DFT results

* Al7GaP2As6 (Pmm2): DFT-PBEsol ΔHf -0.45 eV atom⁻¹
* ScWB2 (Amm2, No. 38): RPA@r²SCAN ΔHf -0.55 eV atom⁻¹
* Zr2PdSi2 (Immm): RPA@r²SCAN ΔHf -0.93 eV atom⁻¹
* BiInF6 (P3, No. 143): DFT-HSE06 (remark: doubtful: it relaxed to a cell whose proportions differ from the given one's by over 8%) ΔHf -2.55 eV atom⁻¹
* Ca5Au2 (C2/c, No. 15): DFT (LDA) (remark: doubtful: it includes the strain energy of another functional's geometry) ΔHf -0.52 eV atom⁻¹
* Hf3ZrS5Te3 (P3m1): r²SCAN+D3(BJ) ΔHf -1.54 eV atom⁻¹
* K2SBr3Cl3 (Fmm2): DFT-HSE06 ΔHf -0.90 eV atom⁻¹
* HfZrZnCuSn4 (Pmm2, No. 25): MACE-MPA-0 (machine-learned potential) ΔHf -0.24 eV atom⁻¹
* Ta2MnS2Se4 (P3m1, No. 156), ferromagnetic configuration: MS-B86bl (remark: doubtful: it includes the strain energy of another functional's geometry) ΔHf -0.59 eV atom⁻¹
* Ge3O4 (Pbam, No. 55): DFT-HSE06 (remark: doubtful: it includes the strain energy of another functional's geometry) ΔHf -1.32 eV atom⁻¹
* TaTiSn2Se8 (C2/m, No. 12): DFT-HSE06 (remark: doubtful: it includes the strain energy of another functional's geometry) ΔHf -0.69 eV atom⁻¹
* BeGePSb (Cc, No. 9): DFT-r2SCAN ΔHf -0.13 eV atom⁻¹
* YPd4Cu2Al (R-3m, No. 166): DFT-HSE06 (remark: doubtful: it includes the strain energy of another functional's geometry) ΔHf -0.75 eV atom⁻¹
* Pb4TaNbO9 (P3c1, No. 158): TPSS (remark: doubtful: it includes the strain energy of another functional's geometry) ΔHf -1.88 eV atom⁻¹
* CoPtAg2Al4 (P4mm, No. 99): DFT-HSE06 (remark: doubtful: it includes the strain energy of another functional's geometry) ΔHf -0.42 eV atom⁻¹
* CsVCl6 (F-43m, No. 216): rev-vdW-DF2 (remark: doubtful: it includes the strain energy of another functional's geometry) ΔHf -1.47 eV atom⁻¹
* Ba2MgS2Br2 (I4/mmm, No. 139): DFT (LDA) ΔHf -2.18 eV atom⁻¹
* Ag9InSn2 (P-6m2): DFT-r2SCAN (remark: doubtful: it includes the strain energy of another functional's geometry) ΔHf 0.10 eV atom⁻¹
* SrCa2Pd9 (R-3m): MACE-MPA-0 (machine-learned potential) ΔHf -0.56 eV atom⁻¹
* BeSnGe2P4 (I-4): DFT-PBEsol ΔHf 0.02 eV atom⁻¹
* Nb2MoCo6Al3 (P4/mmm, No. 123): mBEEF (remark: doubtful: it includes the strain energy of another functional's geometry) ΔHf -0.35 eV atom⁻¹
* Hf3NbN (Pm-3m, No. 221): DFT-r2SCAN ΔHf -0.82 eV atom⁻¹
* ordered HfSi1.25Ge0.75 (Cm, No. 8): DFT-HSE06 ΔHf -0.54 eV atom⁻¹
* GaAl6P7 (R3m, No. 160): DFT-r2SCAN ΔHf -0.72 eV atom⁻¹
* SnSi6C7 (Imm2): PET-OMat-S (machine-learned potential) ΔHf -0.07 eV atom⁻¹
* HfTiNbGa (P4mm): DFT-PBEsol ΔHf -0.28 eV atom⁻¹
* PtCuO2 (R-3m, No. 166): DFT-r2SCAN (remark: doubtful) ΔHf -0.59 eV atom⁻¹
* Ga5N3As2 (C2, No. 5): DFT-HSE06 (remark: doubtful: it includes the strain energy of another functional's geometry) ΔHf -0.28 eV atom⁻¹
* SnGe2Si5 (Pmm2): DFT-r2SCAN ΔHf 0.08 eV atom⁻¹
* Sc4PdAg2Ga (R-3m, No. 166): DFT-PBEsol ΔHf -0.55 eV atom⁻¹
* TiSnPtTe6 (Cm): rev-vdW-DF2 ΔHf -0.34 eV atom⁻¹
* ZrAu3S4 (P-43m, No. 215): DFT (LDA) ΔHf -0.48 eV atom⁻¹